Calculations on the reaction Ru(tmm)(CO)3 → Ru(tmm)(CO)2* + CO* (Ru(tmm)(CO)3 = tricarbonyl(trimethylenemethane)ruthenium) at a full inhibitor layer of pinacolborane (bound by HBpin → HBpin*; 2.2 per nm²), less one molecule per cell, on bare TiN(100) slab (cell footprint 1.78 nm²) with rev-vdW-DF2//r²SCAN+rVV10 (remark: not checked against measurements; an unconfirmed saddle; its electronic state is in doubt; the inhibitors move aside, over an unknown barrier) yield a ΔETS (vs. separated reactants) of -0.39 eV, an ETS − EIS, with the adsorbed state as initial state (IS) of 0.60 eV and an inhibitor-induced shift in transition-state energy (inhibited minus uninhibited surface, each at its best site) of -0.09 eV.
With transition-state theory on optB88-vdW//r²SCAN+rVV10, we obtain for bis(ethylcyclopentadienyl)ruthenium adsorbed on a full inhibitor layer of octylphosphonic acid (bound by OctPO3H2 + OH* → PC8H18O3* + H2O; 4.1 per nm²) on a-SiO2 slab with 4.1 surface OH per nm² (10 Pa gas pressure, 1.45 nm² cell) (remark: not checked against measurements; one patch of a glass that a learned potential made; the slab has a lower form; with estimated vibrations) a log10(θ) at adsorption-desorption equilibrium for the intact molecule, 250 °C, reactions ignored of -7.1.
Calculations on the reaction O-[C3H9Si]* + GaCl3 → O-GaCl2* + [C3H9Si]Cl at a full inhibitor layer of (dimethylamino)trimethylsilane (bound by SiMe3(NMe2) + H* → SiC3H9* + C2H7N; 2.5 per nm²) on amorphous HfO2 with 6.7 OH per nm² (1.19 nm² cell, gas at 10 Pa) with transition-state theory on r²SCAN+rVV10 (remark: not checked against measurements; one patch of a glass that a learned potential made; with estimated vibrations) yield a log10 of the first-order pre-exponential factor for reaction of the adsorbed species in s⁻¹ at 250 °C of 13.1 and a log10(k/s⁻¹) from the adsorbed state at 250 °C of -5.9.
With optB88-vdW//r²SCAN+rVV10, we obtain for the reaction MoCl5 → MoCl4* + Cl* at a full inhibitor layer of 1,2-ethanedithiol (bound by ethanedithiol → C2H5S2* + ½ H2; 3.4 per nm²), less one molecule per cell, on pristine W(110) (cell footprint 1.48 nm²) (remark: not checked against measurements; an unconfirmed saddle; other bonds change too; the inhibitors move aside, over an unknown barrier) a ΔETS (vs. separated reactants) of -5.11 eV, an ETS − EIS, with the adsorbed state as initial state (IS) of 0.07 eV and an inhibitor-induced shift in transition-state energy (inhibited minus uninhibited surface, each at its best site) of 0.88 eV.
With transition-state theory on optB88-vdW//r²SCAN+rVV10, we obtain for the reaction C6H5S* + H2O → PhSH + OH* at a full inhibitor layer of benzenethiol (bound by PhSH → C6H5S* + ½ H2; 1.9 per nm²) on pristine Ru(0001) (10 Pa gas pressure, 1.57 nm² cell) (remark: r2SCAN+rVV10 missed its lab check on layers' densities and losses) an Arrhenius activation energy at 250 °C, relative to the adsorbed state of 0.87 eV, a log10(k/s⁻¹) from the adsorbed state at 250 °C of 2.4, a log10 of the reverse rate constant in s⁻¹ at 250 °C of 12.6, an Arrhenius desorption energy E_des of the gaseous product, T = 250 °C of 2.56 eV, a 250 °C desorption rate constant of the gaseous product, as log10(k/s⁻¹) of -5.2 and a decadic logarithm of the reaction probability per incident molecule at 250 °C of -27.3.
Calculations on bis(ethylcyclopentadienyl)ruthenium adsorbed on a full inhibitor layer of butylphosphonic acid (bound by BuPO3H2 → PC4H10O3* + ½ H2; 5.4 per nm²), less one molecule per cell, on pristine Cu(111) (cell footprint 1.48 nm²) with transition-state theory on optB88-vdW//r²SCAN+rVV10 (remark: not checked against measurements; the reference layer relaxed to a lower form; with estimated vibrations) yield a 150 °C rate constant for desorption as the intact molecule, as log10(k/s⁻¹) of 10.7 and a 250 °C rate constant for desorption as the intact molecule, as log10(k/s⁻¹) of 12.2.
With transition-state theory on rev-vdW-DF2//r²SCAN+rVV10, we obtain for the reaction Ru(C5H5)* + H2 → RuH(C5H5)* + H* (with that H on an atom that held the fragment) on a-Al2O3, 7.2 OH·nm⁻², with O-Ru(C5H5)* from ruthenocene (O-H* + RuCp2 → O-Ru(C5H5)* + CpH) (10 Pa gas pressure, 1.11 nm² cell) (remark: not checked against measurements; a bond of the adsorbed molecule is much longer than in the gas; one patch of a glass that a learned potential made; the slab has a lower form) an Arrhenius activation energy at 250 °C, relative to the adsorbed state of 0.95 eV, a log10(k/s⁻¹) from the adsorbed state at 250 °C of 4.1 and a log10(forward TOF / s⁻¹) at 250 °C, without the back reaction of -5.9.